crystal; symmetry; case; method; remark; axial component of the ⁴⁷Ti hyperfine tensor, (A∥ − a_iso)/2 [MHz]
antiferrodistortive strontium titanium oxide; -; molybdenum atom occupying a titanium lattice site (Mo_Ti), charge 0, spin 1, about C4h symmetry, nucleus: Ti with 6 O at 1.88 to 1.99 Å, 3.9 Å from the atom with the most spin, mean of 2 alike; DD-PBE0 on HSE06 geometries; "hardly checked against measurements for such a metal; some of the distortion may be the host's own; the orbital term is left out, and may be large"; -0.31
rutile titanium(IV) oxide; P4₂/mnm; complex formed by a vacant oxygen site and a magnesium atom occupying a titanium lattice site (Va_O–Mg_Ti), charge -1, spin 1/2, about C1 symmetry, nucleus: Ti with 6 O at 1.88 to 2.02 Å, 2.93 Å from the atom with the most spin; PBEsol on HSE06 geometries; "hardly checked against measurements for such a metal; the orbital term is left out, and may be large"; -1.34
hafnon (hafnium(IV) silicate); -; complex formed by a vacant oxygen site and a titanium atom occupying a hafnium lattice site (Va_O–Ti_Hf), charge -1, spin 1/2, about Cs symmetry, nucleus: Ti with 7 O at 2.11 to 2.27 Å, part of the defect and with the most spin; PBEsol on HSE06 geometries; "transition-metal guests' couplings missed their lab check; the orbital term is left out, and may be large"; 16.8